With rev-vdW-DF2, we obtain for the surface reaction HCOOH_ads → HCOO_ads + H_ads on Mo(110) with 2.7 × 10¹⁴ cm⁻² of preadsorbed N(CH3)2 (A = 1.12 nm²) (remark: this method missed its lab check on clean surfaces' barriers; any barrier to entering the layer is left out) an energy of the transition state relative to the gas-phase reactant of -1.21 eV.

With rev-vdW-DF2, we obtain for the reaction Ru(C2H5)Cp(CO)2* → Ru(cyclo[CCHCHCHCH])(C2H5)(CO)2* + H* on Ru(0001) precovered with 5.0 C2H5 per nm² (1.59 nm² cell) (remark: this method missed its lab check on clean surfaces' barriers; the layer rearranges into a higher form than its reference, and a lower one may exist; the search may have missed a lower arrangement of the layer; any barrier to entering the layer is left out) an energy of the transition state relative to the gas-phase reactant of -0.67 eV.

With RPBE//rev-vdW-DF2, we obtain for HCHO* → CH2* + O* on Ir(111) precovered with 7.8 Cl/nm² (A = 1.03 nm²) (remark: the barrier may be too high, as the path starts above the reactants' lowest state; the search may have missed a lower arrangement of the layer; a lower path, on which other bonds change too, may exist) an energy of the transition state relative to the gas-phase reactant of 3.08 eV and an energy of the transition state less that on the clean surface, both relative to the gas of 2.36 eV.